When Ag2AuTe3 [Immm] is calculated with DFT-r2SCAN, the calculated electronic band gap is 0.0 eV. When LaY<sub>2</sub>Ni<sub>2</sub>B<sub>2</sub>N<sub>3</sub> [I4/mmm] is calculated with DFT-r2SCAN (remark: metallic, and in good metals electrons carry most of the heat), the bulk modulus divided by modulus of rigidity is 1.82, the compressional wave velocity is 6.76 km/s, the transverse sound velocity is 3.81 km/s, the average speed of sound is 4.24 km/s, the Debye temperature T<sub>D</sub> is 539 K and the lower limit of lattice thermal conductivity is 1.5 W/m-K. When Ag<sub>5</sub>SeF<sub>4</sub> [I4/m] is calculated with DFT-r2SCAN, the wavelength at the reflectance minimum is 740 nm and the reflectance at the local minimum of the reflection spectrum is 11 %. When W2Mo8Cr [C2/m] is calculated with DFT-r2SCAN, the average volume per atom is 15 Å³/atom. When Sr<sub>5</sub>Mg<sub>2</sub>Sb<sub>5</sub>F [Cmcm] is calculated with r²SCAN+rVV10, the elastic constant C<sub>44</sub> is 27.2 GPa, the elastic constant C<sub>55</sub> is 36.2 GPa and the elastic constant C<sub>66</sub> is 27.1 GPa. When Sr2NiPdP2 [P-6m2] is calculated with DFT-r2SCAN, the width of the photon-energy range with hyperbolic dispersion is 0.63 eV and the absorptive part ε<sub>2</sub> of the interband dielectric function averaged from 800 to 2500 nm is 11. When EuMo6S8 [P-1] is calculated with DFT-r2SCAN, the ρλ along the worst axis is 57.4 ×10⁻¹⁶ Ω m² and the current spin polarization is -17 %. When ThS [Fm-3m] is calculated with DFT-r2SCAN, the interband imaginary permittivity ε″ at 0.5 eV is 23, the interband imaginary permittivity ε″ at 0.75 eV is 11, the interband imaginary permittivity ε″ at 1 eV is 69, the interband imaginary permittivity ε″ at 1.25 eV is 25, the interband imaginary permittivity ε″ at 1.5 eV is 12 and the interband imaginary permittivity ε″ at 2 eV is 4.8. When Mg2PaPuO8 [Cmmm] is calculated with DFT-r2SCAN, the magnetic moment is 0.0 μB/atom. We ran r²SCAN + spin-orbit coupling on C<sub>7</sub>H<sub>11</sub>N<sub>3</sub>O<sub>4</sub> [P2<sub>1</sub>] and found that its r2SCAN gap with SOC is 4.28 eV. We ran DFT-r2SCAN on Ba2SrHf2O7 [I4/mmm] and found that its valence-band separation E<sub>v1</sub> − E<sub>v2</sub> is 0.00 eV. When Cs2NpBr4F2 [C2/m] is calculated with r²SCAN+rVV10, the electron effective mass along the b axis is 3.6 m_e. We ran DFT-r2SCAN on CaMg3Ag [Cmmm] and found that its mean Ca Bader volume is 17.1 Å³, its mean Mg Bader volume is 18.6 Å³ and its mean Ag Bader volume is 49.6 Å³. We ran r²SCAN shifted to the HSE06 gap on RbOsF8 [P4/nmm] and found that its refractive index for 589 nm light polarised normal to the c axis is 1.75 and its refractive index along the c axis at 589 nm is 1.72. When Ti2Pd9Cu [P4/mmm] is calculated with DFT-r2SCAN, the NN Ti–Pd separation is 2.67 Å, the shortest Pd–Pd distance is 2.73 Å and the NN Pd–Cu separation is 2.75 Å. When YPt<sub>7</sub>Si<sub>2</sub> [I4/mmm] is calculated with DFT-r2SCAN, the Y 4d PDOS per atom integrated over occupied states is 2.2, the centroid of the occupied Y 4d PDOS (E<sub>F</sub> = 0) is -3.42 eV, the Pt 5d PDOS per atom integrated over occupied states is 9.0, the centroid of the occupied Pt 5d PDOS (E<sub>F</sub> = 0) is -3.60 eV, the Si 3p PDOS per atom integrated over occupied states is 2.8 and the centroid of the occupied Si 3p PDOS (E<sub>F</sub> = 0) is -5.39 eV. We ran DFT-r2SCAN on Nd2Zn5Sn [Cmcm] and found that its elastic constant C<sub>11</sub> is 147 GPa, its elastic constant C<sub>12</sub> is 38.0 GPa, its elastic constant C<sub>13</sub> is 49.9 GPa, its elastic constant C<sub>22</sub> is 151 GPa, its elastic constant C<sub>23</sub> is 31.7 GPa and its elastic constant C<sub>33</sub> is 156 GPa. When anti-K2NiF4-type Ca<sub>4</sub>As<sub>2</sub>O is calculated with r²SCAN + spin-orbit coupling, the spin-orbit split-off energy is 0.24 eV, the spin splitting of the valence band is 0.00 meV, the coefficient α of the SOC-induced valence-band spin splitting is 0.00 eV Å, the spin splitting of the conduction band is 0.00 meV and the SOC-induced spin-splitting parameter α (conduction band) is 0.00 eV Å. We ran r²SCAN shifted to the HSE06 gap on Ac<sub>4</sub>O<sub>2</sub>S<sub>3</sub>F<sub>2</sub> [P-3m1] and found that its refractive index n (λ → ∞) is 2.12, its ε<sub>inf</sub> is 4.49, its n(589 nm) is 2.18, its optical anisotropy Δn in the long-wavelength limit is 0.028, its birefringence at a wavelength of 589 nm is 0.031 and its Abbe coefficient is 26. We ran DFT-r2SCAN on Sc<sub>3</sub>IrGa<sub>3</sub>Ge<sub>2</sub> [P-62m] and found that its NN Ir–Ga separation is 2.58 Å, its NN Ga–Ge separation is 2.59 Å and its NN Sc–Ir separation is 2.75 Å. We ran r²SCAN+U on Cd<sub>2</sub>FeSbO<sub>6</sub> [R3] and found that its ΔE to next VB (same spin) is 0.05 eV. When LaNiCuGaSn [P4/nmm] is calculated with DFT-r2SCAN, the V<sub>zz</sub>(La) is 7.16 ×10²¹ V/m², the η<sub>Q</sub>(La) is 0.00, the modulus of the lanthanum nuclear quadrupole coupling e²Qq/h is 35.7 MHz, the highest nuclear quadrupole resonance frequency of lanthanum is 7.64 MHz, the V<sub>zz</sub>(Ni) is -1.31 ×10²¹ V/m² and the η<sub>Q</sub>(Ni) is 0.00. When Ag4SbTe4 [C2/m] is calculated with r²SCAN+rVV10, the NN Ag–Te separation is 2.76 Å and the NN Sb–Te separation is 3.06 Å. When Fr2Mg2Po3 [C2/m] is calculated with r²SCAN shifted to the HSE06 gap + spin-orbit coupling, the refractive index along c* at a wavelength of 589 nm is 2.66, the refractive index n along [010] at λ = 589 nm is 2.66 and the n<sub>a</sub>(589 nm) is 2.73. When ScCuAuGa [F-43m] is calculated with DFT-r2SCAN, the absorption cross section per unit volume of a small sphere in water from 400 to 700 nm is 20 μm²/μm³ and the absorption cross section per unit volume of a small sphere in water from 700 to 1350 nm is 4.0 μm²/μm³. When GdMnO3 [Pnma] is calculated with r²SCAN+U, the μ<sub>0M</sub> is 0.60 T. When Sr<sub>2</sub>CuRuO<sub>6</sub> [I4/m] is calculated with r²SCAN+U, the mean Sr Bader volume is 15.6 Å³, the mean Cu Bader volume is 8.6 Å³, the mean Ru Bader volume is 9.2 Å³ and the mean O Bader volume is 12.1 Å³. When HgCdTe<sub>2</sub> [P-4m2] is calculated with r²SCAN+rVV10, the conduction-band effective mass is 0.04 m_e. We ran DFT-r2SCAN on La<sub>2</sub>CoCu [Amm2] and found that its ρλ along the worst axis is 41.3 ×10⁻¹⁶ Ω m². When C<sub>21</sub>H<sub>30</sub>AuF<sub>6</sub>Sb [R3] is calculated with r²SCAN + spin-orbit coupling, the spin splitting of the valence band is 30 meV, the coefficient α of the SOC-induced valence-band spin splitting is 0.14 eV Å and the spin splitting of the conduction band is 0.00 meV. We ran DFT-r2SCAN on Ti4AuSnN2 [P-6m2] and found that its V<sub>zz</sub>(Sn) is -30.3 ×10²¹ V/m², its η<sub>Q</sub>(Sn) is 0.00, its V<sub>zz</sub>(N) is -0.27 ×10²¹ V/m², its η<sub>Q</sub>(N) is 0.00, its modulus of the nitrogen nuclear quadrupole coupling e²Qq/h is 0.132 MHz and its highest nuclear quadrupole resonance frequency of nitrogen is 0.099 MHz. When Li<sub>4</sub>PdCrO<sub>6</sub> [C2] is calculated with DFT-HSE06, the calculated electronic band gap is 2.4 eV.